Calculated properties

1. rutile SnO2, gold incorporated on the tin sublattice (Au_Sn), most stable geometry for each charge state: DFT (r2SCAN) (remark: the spin is unsure; one charge would lose its carrier to a band; not checked against measurements) trap level E_t − E_v (0/1−) 1.83 eV, linear pressure coefficient of ε(0/-1) − E_VBM 36 meV/GPa, linear pressure coefficient of E_CBM − ε(0/-1) 18 meV/GPa
2. the reaction Cu(CF2C(O)CHC(CF3)O)(hfac)* → Cu(hfac)* + CF2C(O)CHC(CF3)O* on Al/Cu-terminated η2-CuAl(001) (axes b < c < a), hfac: hexafluoroacetylacetonate: optB88-vdW//rev-vdW-DF2 (remark: this method puts whole depositions too far uphill) Δ_rE for separately adsorbed species -1.09 eV
3. amorphous InZnO_x (In/Zn = 5/1), O atom (neighbours In at 2.04 Å (which has 6 O), In at 2.09 Å (6 O), In at 2.09 Å (5 O)), melt-quench model no. 5, without defects, 1 eV smearing, energy calibration from the experimental ZnO peak position: LAK with a full core hole on r2SCAN geometries (remark: not checked against measurements; a learned potential made the glass) absolute height of the 1st of 4 peaks in the oxygen K-edge absorption spectrum 0.87 Mb, cross section at the 2nd of 4 maxima in the O K-edge NEXAFS 0.70 Mb, O K-edge XANES peak cross-section (peak 3 of 4) 0.68 Mb, oxygen K-edge X-ray absorption cross section at peak 4 of 4 0.50 Mb
4. SiO2 (amorphous, low density), reaction Si-O + H2 → Si-H + H-O of one molecule with one Si-O bond, for one representative 1.61 Å Si–O bond, attacked Si coordinated by 4 O, leaving O by 2 Si, Si–O–Si angle 125°: r2SCAN+rVV10 (remark: not checked against measurements; the glass is a bond-switching model) energy of the unreacted molecule adjacent to the bond vs. the isolated molecule and guest-free glass -0.06 eV
5. product complex of the gas-phase protolysis Ta((CH3)3CN)(N(CH3)2)3 + N2H4 → Ta((CH3)3CN)(N(CH3)2)2(NH2NH) + HN(CH3)2, calculated as a singlet: PBE0-D3(BJ)//ωB97X-D3(BJ) (remark: not checked against measurements) ΔH(298 K) relative to separated reactants -63.5 kJ mol⁻¹
6. beta-Ga2O3 (C2/m, no. 12), titanium incorporated on the gallium sublattice next to interstitial hydrogen (Ti_Ga–H_i), charge +1, spin 1/2, on the Ga site with 6 O at a mean 2.00 Å, about C1 symmetry, nucleus: Ga with 4 O at 1.83 to 1.86 Å, 3.33 Å from the atom with the most spin: hybrid DFT (HSE06) Voronoi atomic spin population ρ 0.003 electrons, N_s↑ − N_s↓ in the atom's PAW sphere 0.002 electrons, PAW-sphere p spin population of the atom 0.002 electrons
7. amorphous CaMgSi2O6, reaction Si-O + NH3 → Si-NH2 + H-O of one molecule with one Si-O bond, at one 1.65 Å bond picked for a low product, with the attacked Si bonded to 4 O, and the leaving O to 1 Si and 2 Mg at angles of 113° and 125° to the bond: r2SCAN+rVV10 (remark: not checked against measurements; a learned potential made the glass; other bonds change too; the search is unsure in glasses with a metal) energy of the unreacted molecule adjacent to the bond vs. the isolated molecule and guest-free glass -0.17 eV
8. AlN(10-10) with one NH2 on each surface Al atom and one H on each surface N atom, surface N atom (bonded to H and Al, and to Sn of the adsorbate; accepting an H bond from N; level with the adsorbate-free surface's top heavy atom) beside the adsorbed product of the step N-H* + Sn(NMe2)4 → N-Sn(NMe2)3* + HNMe2, adsorbate coverage of 1.08 per nm²: HSE06 ΔSCF on r2SCAN+rVV10 geometries (remark: its lab check passed, but had no case like this; the product may have lower forms) N 1s core-level binding energy (CLBE, from the surface's pre-adsorption vacuum level, aligned to one measured peak) 400.45 eV, N 1s binding energy shift relative to the substrate peak -0.48 eV
9. (CH3)2NNH2* → N(CH3)2* + NH2* on ruthenium(0001) with a preadsorbed chd layer of 1.9 molecules per nm², 1.59 nm² cell, chd: 1,3-cyclohexadiene: r2SCAN+rVV10//rev-vdW-DF2 (remark: the same calculation in rev-vdW-DF2 missed its lab check on clean surfaces' barriers; any barrier to entering the layer is left out) transition-state energy referenced to the vapor-phase reactant -0.96 eV
10. amorphous 10:1:1 indium-gallium-zinc oxide, O atom (bonded to 3 In and 1 Zn; 2.90 Å from the defect) at an O vacancy (charge +2; the missing O was bonded to 2 In and 1 Ga; nearest metals Ga at 1.3 Å, In at 2.4 Å, In at 2.5 Å, Zn at 2.9 Å and In at 3.3 Å): HSE06 on r2SCAN geometries (remark: such values missed their lab check; a learned potential made the glass; includes a lasting rearrangement of the glass) ¹⁷O NMR quadrupolar coupling parameter C_Q -1.41 MHz
11. hydroxylated monoclinic ZrO2(001), with 7.5 bridging OH per nm², band of the O-H stretch of hydrogen-bonded OH bonded to two Zr (the higher in wavenumber of 2 such; one mode per cell) at the reacting site after the step O-H* + MoO2Cl2 → O-MoO2Cl* + HCl, 1.1 nm² cell: rev-vdW-DF2 (remark: such values missed their lab check in r2SCAN+rVV10; the product may have lower forms) vibrational frequency in the harmonic approximation 3264 cm-1
12. c-In2O3, titanium incorporated on the indium sublattice next to a vacant indium site (Ti_In–Va_In), In sites: CN = 6 to O, d_avg = 2.18 Å, and CN = 6 to O, d_avg = 2.19 Å, M = 1 μB (q = +1), 0 μB (q = 0): DD-r2SCAN (remark: one charge is never the lowest (negative U); the host also self-traps holes; such barriers missed their lab check, and real ones can be far lower) activation barrier for capture of a hole at charge 0, Marcus model 0.11 eV
13. OH adsorbed on Rh(111) precovered with 9.9 F per nm², 1.01 nm² cell: optB88-vdW//rev-vdW-DF2 (remark: the same calculation in rev-vdW-DF2 missed its lab check on clean surfaces) ΔE_form (ref. H2O(g) and H2(g)) 0.14 eV, adsorption energy difference from the bare surface (positive if weaker) 0.19 eV
14. IrSi (Pnma, no. 62), germanium incorporated on the silicon sublattice (Ge_Si): DFT (r2SCAN) QTAIM atomic charge q(Ge) 0.56 e, local magnetic moment on Ge 0 μ_B, relaxation volume 2.4 Å^3, d_min(Ge-Ir) 2.49 Å, d_min(Ge-Si) 2.74 Å
15. thermal ALD of NiAl on Al/Ni-terminated NiAl(110) from Ni(CH2CHCH2)Cp, then Al(N(CH3)2)3, then H2, doses: 10 Pa for 2 s then 100 Pa for 10 s then 100 Pa for 10 s, with 5 s purges: a mean-field microkinetic model on optB88-vdW//rev-vdW-DF2 (worse than guessing on published processes) (remark: this model missed its lab check; the model has no sink for the precursor's carbon, so any that stays limits growth; the cycles deposit an excess of the co-reactant's metal, with solid AlN favoured; the co-reactant alone keeps depositing its own metal; not yet steady) net growth per cycle (GPC) of Ni at 200 °C 0.091 atoms/nm²
16. amorphous In-Ga oxide (In:Ga = 3:1), O atom (bonded to 4 In; 3.50 Å from the defect) at an O vacancy (charge 0; the missing O was bonded to 4 In; nearest metals In at 1.7 Å, In at 2.3 Å, In at 2.6 Å, In at 2.7 Å and Ga at 2.9 Å): HSE06 on r2SCAN geometries (remark: such values missed their lab check; a learned potential made the glass; it may ionize in a larger cell) ¹⁷O NMR quadrupolar coupling parameter C_Q 1.01 MHz